First-principles data

r2SCAN run on InGaZnO4 in a low-density amorphous state at 5.53 g/cm³, O atom (bonded to 2 In and 1 Ga; 2.61 Å from the defect) at interstitial H (charge -1; as H on metal; nearest metals Zn at 1.8 Å, In at 1.9 Å, Zn at 2.5 Å, Ga at 2.8 Å and In at 3.1 Å) (remark: not checked against measurements; a learned potential made the glass; usually not the lowest form at this charge; without the cell's charged background, about 0.2 eV higher per unit of positive charge; with the core hole its sign may differ) finished: initial-state O 1s binding-energy shift (relative to its element's mean in the defect-free film) = -0.40 eV, initial-state O 1s binding-energy shift (relative to the same atom without the defect) = -0.35 eV
r2SCAN run on Ga2O3 in the amorphous phase, O atom (bonded to 3 Ga; to 4 Ga without the defect; 2.60 Å from the defect) at an O vacancy (charge 0; the missing O was bonded to 3 Ga; nearest metals Ga at 1.7 Å, Ga at 1.9 Å, Ga at 3.1 Å, Ga at 3.2 Å and Ga at 3.7 Å) (remark: not checked against measurements; a learned potential made the glass; includes a lasting rearrangement of the glass; with the core hole its sign may differ) finished: initial-state O 1s binding-energy shift (relative to its element's mean in the defect-free film) = -0.07 eV, initial-state O 1s binding-energy shift (relative to the same atom without the defect) = -0.26 eV
r2SCAN run on Ga-Zn-O in the amorphous phase (Ga:Zn at. ratio 1:2), O atom (bonded to 2 Ga and 1 Zn; 3.49 Å from the defect) at an O vacancy (charge +2; the missing O was bonded to 1 Ga and 2 Zn; nearest metals Zn at 2.1 Å, Ga at 2.5 Å, Zn at 2.5 Å, Ga at 2.6 Å and Ga at 3.7 Å) (remark: not checked against measurements; a learned potential made the glass; without the cell's charged background, about 0.2 eV higher per unit of positive charge; with the core hole its sign may differ) finished: initial-state O 1s binding-energy shift (relative to its element's mean in the defect-free film) = -0.12 eV, initial-state O 1s binding-energy shift (relative to the same atom without the defect) = -0.11 eV
r2SCAN run on In-Zn-O in the amorphous phase (In:Zn at. ratio 2:1), O atom (bonded to 3 In; 3.85 Å from the defect) at interstitial H (charge -1; as H on metal; nearest metals Zn at 1.7 Å, In at 1.8 Å, Zn at 3.0 Å, In at 3.2 Å and In at 3.3 Å) (remark: not checked against measurements; a learned potential made the glass; usually not the lowest form at this charge; without the cell's charged background, about 0.2 eV higher per unit of positive charge; with the core hole its sign may differ) finished: initial-state O 1s binding-energy shift (relative to its element's mean in the defect-free film) = -0.43 eV, initial-state O 1s binding-energy shift (relative to the same atom without the defect) = 0.04 eV
r2SCAN run on amorphous In-Ga-Zn oxide (In:Ga:Zn = 5:1:3), O atom (bonded to 3 In and 1 Zn; to 3 In without the defect; 3.86 Å from the defect) at interstitial H (charge -1; as a hydroxyl; nearest metals Zn at 2.4 Å, Zn at 2.4 Å, In at 2.7 Å, In at 2.7 Å and Ga at 2.7 Å) (remark: not checked against measurements; a learned potential made the glass; it may ionize in a larger cell; metals trap two of the electrons, and in HSE06 such forms are almost never as stable as charge +1; without the cell's charged background, about 0.2 eV higher per unit of positive charge; with the core hole its sign may differ) finished: initial-state O 1s binding-energy shift (relative to its element's mean in the defect-free film) = -0.09 eV, initial-state O 1s binding-energy shift (relative to the same atom without the defect) = 0.45 eV
r2SCAN run on amorphous In-Ga-Zn oxide (In:Ga:Zn = 2:1:1), O atom (bonded to 3 In and 1 Zn; 2.79 Å from the defect) at interstitial H (charge -1; as H on metal; nearest metals In at 1.8 Å, Zn at 1.9 Å, Zn at 1.9 Å, Zn at 2.3 Å and Ga at 3.2 Å) (remark: not checked against measurements; a learned potential made the glass; usually not the lowest form at this charge; without the cell's charged background, about 0.2 eV higher per unit of positive charge; with the core hole its sign may differ) finished: initial-state O 1s binding-energy shift (relative to its element's mean in the defect-free film) = -0.42 eV, initial-state O 1s binding-energy shift (relative to the same atom without the defect) = -0.17 eV
r2SCAN run on amorphous In-Ga-Zn oxide (In:Ga:Zn = 1:3:2), O atom (bonded to 2 Ga and 1 Zn; 3.69 Å from the defect) at an O vacancy (charge 0; the missing O was bonded to 1 In, 1 Ga and 1 Zn; nearest metals Zn at 1.7 Å, In at 2.0 Å, Ga at 2.6 Å, Zn at 3.2 Å and Ga at 3.6 Å) (remark: not checked against measurements; a learned potential made the glass; with the core hole its sign may differ) finished: initial-state O 1s binding-energy shift (relative to its element's mean in the defect-free film) = 0.23 eV, initial-state O 1s binding-energy shift (relative to the same atom without the defect) = 0.04 eV
r2SCAN run on In-Zn-O in the amorphous phase (In:Zn at. ratio 1:5), O atom (bonded to 1 In and 4 Zn; 3.81 Å from the defect) at an O vacancy holding two H (charge +2; as one H on metal and a hydroxyl; the missing O was bonded to 3 In; nearest metals In at 2.1 Å, In at 2.2 Å, In at 2.9 Å, Zn at 3.5 Å and In at 3.6 Å) (remark: not checked against measurements; a learned potential made the glass; without the cell's charged background, about 0.2 eV higher per unit of positive charge; with the core hole its sign may differ) finished: initial-state O 1s binding-energy shift (relative to its element's mean in the defect-free film) = 0.62 eV, initial-state O 1s binding-energy shift (relative to the same atom without the defect) = 0.26 eV
r2SCAN run on amorphous oxide with a metal composition of In:Ga:Zn = 2:1:2, O atom (bonded to 3 In and 1 Zn; 3.33 Å from the defect) at an O vacancy holding two H (charge 0; as two H on metals; the missing O was bonded to 2 In, 1 Ga and 1 Zn; nearest metals Zn at 1.9 Å, In at 2.2 Å, Ga at 2.3 Å, In at 2.6 Å and Zn at 3.1 Å) (remark: not checked against measurements; a learned potential made the glass; includes a lasting rearrangement of the glass; with the core hole its sign may differ) finished: initial-state O 1s binding-energy shift (relative to its element's mean in the defect-free film) = 0.14 eV, initial-state O 1s binding-energy shift (relative to the same atom without the defect) = 0.14 eV
r2SCAN run on amorphous oxide with a metal composition of In:Ga:Zn = 2:2:1, O atom (neighbours Ga at 1.89 Å (which has 5 O), In at 2.06 Å (6 O), In at 2.25 Å (5 O)), no defects, quench #6 (remark: not checked against measurements; a learned potential made the glass) finished: initial-state O 1s binding-energy shift (relative to its element's mean in the defect-free film) = -0.10 eV
r2SCAN run on amorphous oxide with a metal composition of In:Ga:Zn = 1:2:1, O atom (bonded to 3 Ga; 3.87 Å from the defect) at an O vacancy holding two H (charge +2; as one H on metal and a hydroxyl; the missing O was bonded to 1 Ga and 3 Zn; nearest metals Zn at 1.8 Å, Zn at 1.9 Å, Zn at 2.1 Å, Ga at 2.4 Å and In at 3.4 Å) (remark: not checked against measurements; a learned potential made the glass; without the cell's charged background, about 0.2 eV higher per unit of positive charge; with the core hole its sign may differ) finished: initial-state O 1s binding-energy shift (relative to its element's mean in the defect-free film) = 0.73 eV, initial-state O 1s binding-energy shift (relative to the same atom without the defect) = 0.47 eV
r2SCAN run on amorphous oxide with a metal composition of In:Ga:Zn = 1:1:2, O atom (bonded to 1 Ga and 3 Zn; 3.73 Å from the defect) at an O vacancy (charge +2; the missing O was bonded to 2 In and 2 Zn; nearest metals In at 2.0 Å, Zn at 2.4 Å, In at 2.5 Å, Zn at 3.2 Å and Zn at 3.3 Å) (remark: not checked against measurements; a learned potential made the glass; includes a lasting rearrangement of the glass; without the cell's charged background, about 0.2 eV higher per unit of positive charge; with the core hole its sign may differ) finished: initial-state O 1s binding-energy shift (relative to its element's mean in the defect-free film) = 0.15 eV, initial-state O 1s binding-energy shift (relative to the same atom without the defect) = 0.32 eV
r2SCAN run on amorphous oxide with a metal composition of In:Ga:Zn = 1:3:6, O atom (bonded to 2 In, 1 Ga and 1 Zn; 2.69 Å from the defect) at interstitial H (charge -1; as H on metal; nearest metals Zn at 1.7 Å, In at 1.8 Å, In at 2.7 Å, Zn at 3.3 Å and In at 3.4 Å) (remark: not checked against measurements; a learned potential made the glass; usually not the lowest form at this charge; without the cell's charged background, about 0.2 eV higher per unit of positive charge; with the core hole its sign may differ) finished: initial-state O 1s binding-energy shift (relative to its element's mean in the defect-free film) = -0.36 eV, initial-state O 1s binding-energy shift (relative to the same atom without the defect) = -0.26 eV
r2SCAN run on amorphous In-Ga-Zn oxide (In:Ga:Zn = 10:1:1), O atom (bonded to 2 In and 1 Zn; 2.87 Å from the defect) at an O vacancy (charge 0; the missing O was bonded to 3 In; nearest metals In at 2.0 Å, In at 2.1 Å, In at 2.3 Å, In at 2.9 Å and Zn at 3.2 Å) (remark: not checked against measurements; a learned potential made the glass; it may ionize in a larger cell; with the core hole its sign may differ) finished: initial-state O 1s binding-energy shift (relative to its element's mean in the defect-free film) = -0.16 eV, initial-state O 1s binding-energy shift (relative to the same atom without the defect) = 0.16 eV
r2SCAN run on In-Zn-O in the amorphous phase (In:Zn at. ratio 1:3), O atom (of a hydroxyl; neighbours Zn at 1.96 Å (which has 4 O), In at 2.13 Å (6 O); H at 0.966 Å; 0.97 Å from the defect) at interstitial H (charge -1; as a hydroxyl; nearest metals Zn at 2.4 Å, In at 2.5 Å, Zn at 2.6 Å, In at 2.6 Å and Zn at 2.8 Å) (remark: not checked against measurements; a learned potential made the glass; metals trap two of the electrons, and in HSE06 such forms are almost never as stable as charge +1; includes a lasting rearrangement of the glass; without the cell's charged background, about 0.2 eV higher per unit of positive charge; with the core hole its sign may differ) finished: initial-state O 1s binding-energy shift (relative to its element's mean in the defect-free film) = 0.39 eV, initial-state O 1s binding-energy shift (relative to the same atom without the defect) = 1.05 eV
r2SCAN run on In-Ga-O in the amorphous phase (In:Ga at. ratio 3:1), O atom (bonded to 2 In and 1 Ga; 2.12 Å from the defect) at interstitial H (charge +1; as a hydroxyl; nearest metals Ga at 2.5 Å, In at 2.7 Å, Ga at 2.9 Å, Ga at 3.2 Å and In at 3.2 Å) (remark: not checked against measurements; a learned potential made the glass; without the cell's charged background, about 0.2 eV higher per unit of positive charge; with the core hole its sign may differ) finished: initial-state O 1s binding-energy shift (relative to its element's mean in the defect-free film) = -0.03 eV, initial-state O 1s binding-energy shift (relative to the same atom without the defect) = 0.32 eV
r2SCAN run on amorphous oxide with a metal composition of In:Ga:Zn = 4:2:3, O atom (bonded to 1 In, 1 Ga and 2 Zn; 3.08 Å from the defect) at an O vacancy (charge +2; the missing O was bonded to 2 In, 1 Ga and 1 Zn; nearest metals Ga at 2.0 Å, In at 2.1 Å, In at 2.5 Å, Zn at 2.6 Å and Zn at 3.2 Å) (remark: not checked against measurements; a learned potential made the glass; without the cell's charged background, about 0.2 eV higher per unit of positive charge; with the core hole its sign may differ) finished: initial-state O 1s binding-energy shift (relative to its element's mean in the defect-free film) = 0.32 eV, initial-state O 1s binding-energy shift (relative to the same atom without the defect) = 0.16 eV
r2SCAN run on Ga-Zn-O in the amorphous phase (Ga:Zn at. ratio 1:1), O atom (bonded to 1 Ga and 3 Zn; 3.82 Å from the defect) at interstitial H (charge -1; as a hydroxyl; nearest metals Ga at 2.3 Å, Zn at 2.5 Å, Zn at 2.8 Å, Zn at 2.9 Å and Zn at 3.0 Å) (remark: not checked against measurements; a learned potential made the glass; metals trap two of the electrons, and in HSE06 such forms are almost never as stable as charge +1; includes a lasting rearrangement of the glass; without the cell's charged background, about 0.2 eV higher per unit of positive charge; with the core hole its sign may differ) finished: initial-state O 1s binding-energy shift (relative to its element's mean in the defect-free film) = 0.52 eV, initial-state O 1s binding-energy shift (relative to the same atom without the defect) = 0.16 eV
r2SCAN run on amorphous oxide with a metal composition of In:Ga:Zn = 3:1:2, O atom (of a hydroxyl; neighbours Zn at 2.00 Å (which has 4 O), In at 2.21 Å (5 O), In at 2.27 Å (6 O); H at 0.971 Å; 0.97 Å from the defect) at interstitial H (charge +1; as a hydroxyl; nearest metals Zn at 2.2 Å, Ga at 2.5 Å, In at 2.6 Å, In at 2.9 Å and In at 2.9 Å) (remark: not checked against measurements; a learned potential made the glass; without the cell's charged background, about 0.2 eV higher per unit of positive charge; with the core hole its sign may differ) finished: initial-state O 1s binding-energy shift (relative to its element's mean in the defect-free film) = 0.88 eV, initial-state O 1s binding-energy shift (relative to the same atom without the defect) = 1.26 eV
r2SCAN run on amorphous oxide with a metal composition of In:Ga:Zn = 4:1:1, O atom (bonded to 2 In and 2 Zn; 3.15 Å from the defect) at an O vacancy (charge 0; the missing O was bonded to 1 In, 1 Ga and 2 Zn; nearest metals Ga at 1.6 Å, In at 1.7 Å, Zn at 2.4 Å, Zn at 2.5 Å and Zn at 3.5 Å) (remark: not checked against measurements; a learned potential made the glass; with the core hole its sign may differ) finished: initial-state O 1s binding-energy shift (relative to its element's mean in the defect-free film) = 0.49 eV, initial-state O 1s binding-energy shift (relative to the same atom without the defect) = 0.17 eV
r2SCAN run on amorphous oxide with a metal composition of In:Ga:Zn = 5:1:6, O atom (bonded to 1 In and 3 Zn; 2.86 Å from the defect) at interstitial H (charge -1; as a hydroxyl; nearest metals Zn at 2.3 Å, Zn at 2.3 Å, Zn at 2.5 Å, In at 2.6 Å and Ga at 2.7 Å) (remark: not checked against measurements; a learned potential made the glass; it may ionize in a larger cell; metals trap two of the electrons, and in HSE06 such forms are almost never as stable as charge +1; includes a lasting rearrangement of the glass; without the cell's charged background, about 0.2 eV higher per unit of positive charge; with the core hole its sign may differ) finished: initial-state O 1s binding-energy shift (relative to its element's mean in the defect-free film) = 0.01 eV, initial-state O 1s binding-energy shift (relative to the same atom without the defect) = 0.36 eV
r2SCAN run on amorphous oxide with a metal composition of In:Ga:Zn = 3:1:1, O atom (bonded to 3 In and 1 Zn; 3.05 Å from the defect) at an O vacancy (charge 0; the missing O was bonded to 3 In and 1 Ga; nearest metals In at 1.7 Å, Ga at 1.7 Å, In at 2.6 Å, In at 2.8 Å and In at 3.5 Å) (remark: not checked against measurements; a learned potential made the glass; with the core hole its sign may differ) finished: initial-state O 1s binding-energy shift (relative to its element's mean in the defect-free film) = -0.20 eV, initial-state O 1s binding-energy shift (relative to the same atom without the defect) = 0.01 eV
r2SCAN run on amorphous Ga-Zn oxide (Ga:Zn = 1:5), O atom (bonded to 1 Ga and 2 Zn; 2.78 Å from the defect) at interstitial H (charge -1; as H on metal; nearest metals Ga at 1.6 Å, Zn at 2.0 Å, Zn at 2.8 Å, Zn at 2.9 Å and Zn at 3.1 Å) (remark: not checked against measurements; a learned potential made the glass; usually not the lowest form at this charge; includes a lasting rearrangement of the glass; without the cell's charged background, about 0.2 eV higher per unit of positive charge; with the core hole its sign may differ) finished: initial-state O 1s binding-energy shift (relative to its element's mean in the defect-free film) = -0.24 eV, initial-state O 1s binding-energy shift (relative to the same atom without the defect) = -0.12 eV